Calculated properties

With HSE06 (relaxed in HSE06), we obtain for V_O in a-In-Ga-Zn-O (In:Ga:Zn = 4:1:1) (remark: a learned potential made the glass; not checked against measurements) a standard deviation over sites of the lowest single-hop barrier (charge +2, the vacancy moves) of 0.24 eV.
Calculations on H at an interstitial site in amorphous In-Ga-Zn oxide (In:Ga:Zn = 3:1:2 at. ratio) with DD-PBE0 (remark: a learned potential made the glass; not checked against measurements) yield a standard deviation over sites of the lowest single-hop barrier (charge +1, the proton moves to another O) of 0.22 eV.
With hybrid DFT (HSE06), we obtain for interstitial H in amorphous In-Ga oxide (In:Ga = 1:2) (remark: a learned potential made the glass; not checked against measurements) a standard deviation over sites of the lowest single-hop barrier (charge +1, the proton moves to another O) of 0.35 eV.
Calculations on oxygen vacancy point defect in non-crystalline InGaZnO$_4$ with DFT (r2SCAN) (remark: a learned potential made the glass; not checked against measurements) yield a standard deviation over sites of the lowest single-hop barrier (charge +2, the vacancy moves) of 0.27 eV.
With DFT (r2SCAN), we obtain for H at an interstitial site in amorphous In-Ga-Zn oxide (In:Ga:Zn = 1:1:2 at. ratio) (remark: a learned potential made the glass; not checked against measurements) a standard deviation over sites of the lowest single-hop barrier (charge +1, the proton moves to another O) of 0.22 eV.
With hybrid DFT (HSE06), we obtain for an O vacancy holding one H in amorphous In-Ga oxide (In:Ga = 3:1) (remark: a learned potential made the glass; not checked against measurements; in r2SCAN it would probably ionise first at some sites) a standard deviation over sites of the lowest single-hop barrier (charge +1, from H on metal to a hydroxyl) of 0.36 eV and a standard deviation over sites of the lowest single-hop barrier (charge +1, H moves among the metals) of 0.54 eV.
Calculations on H_i in a-In-Ga-O (In:Ga = 2:1) with HSE06 (relaxed in HSE06) (remark: a learned potential made the glass; not checked against measurements) yield a standard deviation over sites of the lowest single-hop barrier (charge +1, the proton moves to another O) of 0.27 eV.
Calculations on H at an interstitial site in amorphous In-Ga-Zn oxide (In:Ga:Zn = 5:1:3 at. ratio) with DFT (r2SCAN) (remark: a learned potential made the glass; not checked against measurements) yield a standard deviation over sites of the lowest single-hop barrier (charge +1, the proton moves to another O) of 0.26 eV.
Calculations on interstitial H in amorphous In-Ga-Zn oxide (In:Ga:Zn = 3:2:1) with DD-PBE0 (remark: a learned potential made the glass; not checked against measurements; only 14 of 32 sites gave a value; in r2SCAN it would probably ionise first at some sites; a larger cell would probably lower r2SCAN's barrier at some sites) yield a standard deviation over sites of the lowest single-hop barrier (charge -1, from H on metal to a hydroxyl) of 0.29 eV.
With hybrid DFT (HSE06), we obtain for an O vacancy holding one H in amorphous In-Zn oxide (In:Zn = 1:3) (remark: a learned potential made the glass; not checked against measurements; in r2SCAN it would probably ionise first at some sites) a standard deviation over sites of the lowest single-hop barrier (charge +1, from H on metal to a hydroxyl) of 0.29 eV.
Calculations on two H at a single O vacancy site in amorphous In Ga Zn oxide with In, Ga and Zn in the atomic ratio 2:1:1 with hybrid DFT (HSE06) (remark: a learned potential made the glass; not checked against measurements) yield a standard deviation over sites of the lowest single-hop barrier (charge 0, H moves among the metals) of 0.23 eV and a standard deviation over sites of the lowest single-hop barrier (charge 0, from two H on metals to one H on metal and a hydroxyl) of 0.48 eV.
With HSE06 (relaxed in HSE06), we obtain for interstitial H in amorphous In-Ga-Zn oxide (In:Ga:Zn = 1:1:4) (remark: a learned potential made the glass; not checked against measurements; in r2SCAN it would probably ionise first at some sites) a standard deviation over sites of the lowest single-hop barrier (charge -1, H moves among the metals) of 0.30 eV.
Calculations on H at an interstitial site in amorphous In-Ga-Zn oxide (In:Ga:Zn = 1:2:1 at. ratio) with HSE06 (relaxed in HSE06) (remark: a learned potential made the glass; not checked against measurements; in r2SCAN it would probably ionise first at some sites) yield a standard deviation over sites of the lowest single-hop barrier (charge -1, H moves among the metals) of 0.44 eV.
With hybrid DFT (HSE06), we obtain for an O vacancy holding two H in amorphous Ga-Zn oxide (Ga:Zn = 1:1) (remark: a learned potential made the glass; not checked against measurements) a standard deviation over sites of the lowest single-hop barrier (charge 0, H moves among the metals) of 0.58 eV, a standard deviation over sites of the lowest single-hop barrier (charge 0, from two H on metals to H2) of 0.31 eV and a standard deviation over sites of the lowest single-hop barrier (charge 0, from two H on metals to one H on metal and a hydroxyl) of 0.21 eV.
With DFT (r2SCAN), we obtain for an O vacancy holding two H in amorphous In-Ga oxide (In:Ga = 1:1) (remark: a learned potential made the glass; not checked against measurements) a standard deviation over sites of the lowest single-hop barrier (charge 0, from two H on metals to one H on metal and a hydroxyl) of 0.13 eV and a standard deviation over sites of the lowest single-hop barrier (charge 0, H moves among the metals) of 0.51 eV.
With DFT (r2SCAN), we obtain for H at an interstitial site in amorphous In-Ga-Zn oxide (In:Ga:Zn = 3:1:1 at. ratio) (remark: a learned potential made the glass; not checked against measurements; in r2SCAN it would probably ionise first at some sites) a standard deviation over sites of the lowest single-hop barrier (charge -1, H moves among the metals) of 0.29 eV.
Calculations on interstitial H in amorphous Ga-Zn oxide (Ga:Zn = 5:1) with DD-PBE0 (remark: a learned potential made the glass; not checked against measurements) yield a standard deviation over sites of the lowest single-hop barrier (charge +1, the proton moves to another O) of 0.24 eV, a standard deviation over sites of the lowest single-hop barrier (charge -1, H moves among the metals) of 0.35 eV and a standard deviation over sites of the lowest single-hop barrier (charge -1, from H on metal to a hydroxyl) of 0.35 eV.
Calculations on interstitial H in amorphous In-Zn oxide (In:Zn = 2:1) with DD-PBE0 (remark: a learned potential made the glass; not checked against measurements) yield a standard deviation over sites of the lowest single-hop barrier (charge +1, the proton moves to another O) of 0.31 eV.
With hybrid DFT (HSE06), we obtain for substitutional hydrogen on an oxygen site, H_O, in amorphous indium gallium zinc oxide (In:Ga:Zn = 2:1:2) (remark: a learned potential made the glass; not checked against measurements) a standard deviation over sites of the lowest single-hop barrier (charge +1, H moves among the metals) of 0.87 eV.
Calculations on H_i in a-In-Zn-O (In:Zn = 1:1) with hybrid DFT (HSE06) (remark: a learned potential made the glass; not checked against measurements) yield a standard deviation over sites of the lowest single-hop barrier (charge +1, the proton moves to another O) of 0.29 eV.
Calculations on substitutional hydrogen on an oxygen site, H_O, in amorphous indium gallium zinc oxide (In:Ga:Zn = 4:2:3) with DD-PBE0 (remark: a learned potential made the glass; not checked against measurements; in r2SCAN it would probably ionise first at some sites) yield a standard deviation over sites of the lowest single-hop barrier (charge +1, from H on metal to a hydroxyl) of 0.22 eV and a standard deviation over sites of the lowest single-hop barrier (charge +1, H moves among the metals) of 0.58 eV.
Calculations on an O vacancy in amorphous In-Ga-Zn oxide (In:Ga:Zn = 2:1:3) with DFT (r2SCAN) (remark: a learned potential made the glass; not checked against measurements) yield a standard deviation over sites of the lowest single-hop barrier (charge +2, the vacancy moves) of 0.24 eV.
With hybrid DFT (HSE06), we obtain for an O vacancy in amorphous In-Zn oxide (In:Zn = 1:2) (remark: a learned potential made the glass; not checked against measurements) a standard deviation over sites of the lowest single-hop barrier (charge +2, the vacancy moves) of 0.26 eV.
Calculations on an O vacancy in amorphous Ga2O3 with hybrid DFT (HSE06) (remark: a learned potential made the glass; not checked against measurements) yield a standard deviation over sites of the lowest single-hop barrier (charge +2, the vacancy moves) of 0.30 eV.
Calculations on two H at a single O vacancy site in amorphous In Ga Zn oxide with In, Ga and Zn in the atomic ratio 1:4:1 with hybrid DFT (HSE06) (remark: a learned potential made the glass; not checked against measurements) yield a standard deviation over sites of the lowest single-hop barrier (charge 0, H moves among the metals) of 0.34 eV, a standard deviation over sites of the lowest single-hop barrier (charge 0, from two H on metals to one H on metal and a hydroxyl) of 0.44 eV and a standard deviation over sites of the lowest single-hop barrier (charge 0, from two H on metals to H2) of 0.14 eV.
With DD-PBE0, we obtain for an O vacancy holding two H in amorphous In-Ga-Zn oxide (In:Ga:Zn = 2:3:1) (remark: a learned potential made the glass; not checked against measurements; in r2SCAN it would probably ionise first at some sites; a larger cell would probably lower r2SCAN's barrier at some sites) a standard deviation over sites of the lowest single-hop barrier (charge 0, from two H on metals to H2) of 0.23 eV.
With DD-PBE0, we obtain for oxygen vacancy point defect in non-crystalline In$_2$O$_3$ (remark: a learned potential made the glass; not checked against measurements) a standard deviation over sites of the lowest single-hop barrier (charge +2, the vacancy moves) of 0.30 eV.
With HISS, we obtain for H_i in a-In-Zn-O (In:Zn = 1:5) (remark: a learned potential made the glass; not checked against measurements) a standard deviation over sites of the lowest single-hop barrier (charge +1, the proton moves to another O) of 0.25 eV.
Calculations on an O vacancy holding one H in amorphous In-Ga-Zn oxide (In:Ga:Zn = 10:1:1) with HSE06 (relaxed in HSE06) (remark: a learned potential made the glass; not checked against measurements; in r2SCAN it would probably ionise first at some sites) yield a standard deviation over sites of the lowest single-hop barrier (charge +1, from H on metal to a hydroxyl) of 0.30 eV.
Calculations on V_O in a-In-Ga-Zn-O (In:Ga:Zn = 1:3:2) with hybrid DFT (HSE06) (remark: a learned potential made the glass; not checked against measurements) yield a standard deviation over sites of the lowest single-hop barrier (charge +2, the vacancy moves) of 0.35 eV.
With HISS, we obtain for substitutional hydrogen on an oxygen site, H_O, in amorphous indium gallium zinc oxide (In:Ga:Zn = 1:3:6) (remark: a learned potential made the glass; not checked against measurements) a standard deviation over sites of the lowest single-hop barrier (charge +1, from H on metal to a hydroxyl) of 0.36 eV and a standard deviation over sites of the lowest single-hop barrier (charge +1, H moves among the metals) of 0.64 eV.